DFT results

| Compound | Case | Method | Remark | Result |
|---|---|---|---|---|
| methyl-terminated amorphous SiO2 with residual OH (2.8 Si-CH3 and 1.4 OH per nm²), a model of SiOCH | H2 adsorbed on a full inhibitor layer of butanoic acid (bound by nPrCOOH + OH* → C4H7O2* + H2O; 0.7 per nm²), 1.45 nm² supercell, gas pressure 10 Pa | transition-state theory on optB88-vdW//r2SCAN+rVV10 | r2SCAN+rVV10 missed its lab check on layers' densities and losses; one patch of a glass that a learned potential made; the slab may have a lower form | lg θ_eq for molecular adsorption at 250 °C, with no reactions considered -6.3 |
| hydroxylated m-HfO2(-111) (2.3 terminal OH/nm², 2.3 bridging OH/nm²) | reaction O-H* + HfCp(NMe2)3 → O-Hf(NMe2)3* + CpH (HfCp(NMe2)3 = (cyclopentadienyl)tris(dimethylamido)hafnium), 1.31 nm² supercell | HSE06-D3(BJ)//r2SCAN+rVV10 | not checked against measurements | overall reaction energy, separated reactants to separated products -1.88 eV |
| bare TiN(100) surface | reaction [C6H6N]* + TiI4 → I* + [C6H6N]TiI3* at a full inhibitor layer of aniline (bound by aniline → C6H6N* + ½ H2; 4.5 per nm²), less one molecule per cell,, 1.78 nm² supercell, gas pressure 10 Pa | transition-state theory on r2SCAN+rVV10 | not checked against measurements; with estimated vibrations | log10 of the first-order pre-exponential factor for reaction of the adsorbed species in s⁻¹ at 400 °C 12.3; log10 of the surface reaction rate constant relative to the adsorbed state, k in s⁻¹, T = 400 °C 6.8 |
| bare Ru(0001) | reaction Ru(EtCp)2 → C14H17Ru* + H* (by C-H scission; Ru(EtCp)2 = bis(ethylcyclopentadienyl)ruthenium) at a full inhibitor layer of imidazole (bound by imidazole → C3H3N2* + ½ H2; 4.4 per nm²), 1.57 nm² cell, gas at 10 Pa | transition-state theory on optB88-vdW//r2SCAN+rVV10 | not checked against measurements; assumes that the H is carried off; the inhibitors move aside, over an unknown barrier; the top may be a constrained point on the way into the layer; with estimated vibrations | log10 of the net rate per site in s⁻¹ at 150 °C, for this reaction in the absence of competing ones -11.4; log10 of the net rate per site in s⁻¹ at 250 °C, for this reaction in the absence of competing ones -9.6; log10 of the net rate per site in s⁻¹ at 350 °C, for this reaction in the absence of competing ones -8.3 |
| clean tungsten (110) surface | reaction Mo(PhEt)2 → C16H19Mo* + H* (by C-H scission; Mo(PhEt)2 = bis(ethylbenzene)molybdenum) at a full inhibitor layer of aniline (bound by aniline → C6H6N* + ½ H2; 2.7 per nm²), 1.48 nm² supercell, gas pressure 10 Pa | transition-state theory on r2SCAN+rVV10 | not checked against measurements; with estimated vibrations | Arrhenius activation energy of the reaction from the adsorbed state at 250 °C 0.78 eV; log10 of the first-order pre-exponential factor for reaction of the adsorbed species in s⁻¹ at 250 °C 11.6; log10 of the surface reaction rate constant relative to the adsorbed state, k in s⁻¹, T = 250 °C 4.1; log10 of the rate constant of the reverse reaction in s⁻¹ at 250 °C 3.2 |
| clean copper (111) surface | (1-ethyl-1,4-cyclohexadiene)(ethylbenzene)ruthenium adsorbed on a full inhibitor layer of pyridine (bound by pyridine → C5H4N* + ½ H2; 4.7 per nm²), 1.48 nm² supercell | transition-state theory on r2SCAN+rVV10 | not checked against measurements; with estimated vibrations | log10(k_des/s⁻¹) for molecular desorption at 150 °C 11.9 |